First-principles data

With r2SCAN on HSE06 geometries, we obtain for a ruthenium interstitial in diamond cubic Si (charge -1, spin 1/2, about D2d symmetry, nucleus: Si with 4 Si at 2.31 to 2.35 Å, 4.75 Å from the atom with the most spin, mean of 4 alike) a spin-up minus spin-down electron count in the atom's Voronoi cell of -0.001 electrons.